First-principles data

harmonic transition-state theory on rev-vdW-DF2 predicts that the dissociation of BOC(CF3)(CHC(CF3)(O))* into hfac* and B* on Rh(111) (hfac: hexafluoroacetylacetonate) (remark: this method missed its lab check on barriers) has a log10 of the forward rate constant in s⁻¹ at 200 °C of -3.2, a log10 of the forward rate constant in s⁻¹ at 300 °C of -0.4, a log10 of the forward rate constant in s⁻¹ at 400 °C of 1.6 and a 300 °C reverse rate constant per site at unit coverages, log10(k/s⁻¹) of 7.4.
harmonic transition-state theory on rev-vdW-DF2 predicts that the surface step cyclo[C(CH2CH3)(SiCl3)CHCHCHCH]* → cyclo[C(CH2CH3)(SiCl2)CHCHCHCH]* + Cl* on the Ni-terminated δ-Ni2Si(100) surface, axes b < a < c (remark: this method missed its lab check on barriers) has a log10 of the forward rate constant in s⁻¹ at 200 °C of 4.5, a log10 of the forward rate constant in s⁻¹ at 300 °C of 5.8, a log10 of the forward rate constant in s⁻¹ at 400 °C of 6.7, a 300 °C reverse rate constant per site at unit coverages, log10(k/s⁻¹) of -5.6 and a log10 of the reaction probability per gas-surface collision at 300 °C of 0.0.